DFT results

Co2Al3 (I4/mmm), at 3 GPa | PBEsol+SOC | net spin moment 0.20 μ_B/atom
Co2Cr (Cmcm), +2% (001) biaxial strain, out-of-plane dimension fixed | HSE06 | computed band gap 0.00 eV
CoNiV2Sb4 (P-3m1) | TPSS | computed band gap 0.00 eV
Ni2AuSn4 (R-3m), at 16 GPa | r2SCAN | volume per atom 17.6 Å³/atom
AsAu3Ba2Sn4 (P-4m2) | HISS | volume per atom 26.4 Å³/atom
GaAl2P3 (P3m1), +1.6% uniaxial strain along [0001], other dimensions held | GFN1-xTB (tight binding) (remark: without LO-TO splitting) | highest-frequency Γ mode without LO–TO splitting 374 1/cm
O3W (P-421m), ε_biax = +0.5% in the (110) plane | PBEsol (remark: doubtful) | electron effective mass m* 0.32 m_e [experiment: unstrained O3W (P21/c): electron mass 0.9 m_e (298 K, approximate value)]
AlLiSe2 (Pmm2) | HSE06 | volume per atom 22.8 Å³/atom
CoCu2PtSn2Zr2 (P-4m2) | MACE-MPA-0 (machine-learned potential) | volume per atom 16.8 Å³/atom
In4GaP2Sb3 (C2) | PET-OMat-S (machine-learned potential) | Hill-averaged shear modulus GH 22.92 GPa | VRH-averaged elastic modulus E 60.34 GPa | polycrystalline Poisson's ratio ν (Hill average) 0.317 | polycrystalline longitudinal sound velocity 3.636 km s⁻¹ | transverse elastic wave velocity in the polycrystal 1.884 km s⁻¹ | Debye temperature from elastic constants 215.9 K
CHfMn (P-62m) | PET-OMat-S (machine-learned potential) | Hill-averaged shear modulus GH 162.0 GPa | VRH-averaged elastic modulus E 400.1 GPa | C11 465.6 GPa | C12 156.5 GPa | C13 148.7 GPa | C33 427.0 GPa
O3ZnZr (R3c) | PET-OMat-S (machine-learned potential) | lowest Γ-point phonon frequency excluding acoustic modes (imaginary reported as negative) 57.51 1/cm
HfMo3Se2Te6 (P3m1), +2.4% axial strain along [0001] at fixed cross-section | r²SCAN+rVV10 | mean nearest-neighbour (NN) spacing 2.701 angstrom | shortest Te–neighbor distance in the first coordination shell 2.729 angstrom | largest Te–ligand distance in the first coordination shell 2.875 angstrom
MnPd (P4/mmm), +1.5% axial strain along [001] at fixed cross-section | rSCAN | density of states N(E) averaged over approximately EF ± 0.4 eV 0.373 states/eV per atom | max. atomic spin moment ms 4.040 μ_B [experiment: unstrained MnPd (CuAuI type, P4/mmm): ordered moment 4.4 μB (for Mn, 298 K, neutron diffraction)]
Al5SnSr4 (Amm2), using the Sr4Al5Ga cell parameters | r2SCAN | mean nearest-neighbour (NN) spacing 2.925 angstrom | mean bond length between the Sn site and its 3 nearest neighbours 2.656 angstrom
Ce2OSn (P4/nmm) | PBEsol | density 7.365 g/cm^3 | mean nearest-neighbour (NN) spacing 2.562 angstrom | cell parameter a 4.575 angstrom | unit-cell parameter c 8.940 angstrom | mean distance between the Ce site and its first-shell neighbors 2.389 angstrom